DFT results

oxygen vacancy near the a-ZrO$_2$/a-Al$_2$O$_3$ interface, a-Al$_2$O$_3$ side, 0.9 Å from interface 1, local coordination 2 Al + 1 Zr by TASK (remark: one site in one model; includes a wider rearrangement of the stack; not converged with the cell's size; a lower structure may be missing; the same calculation in HSE06 missed its lab check) => defect level (+2/0) above E$_V$ of a-ZrO$_2$ 3.56 eV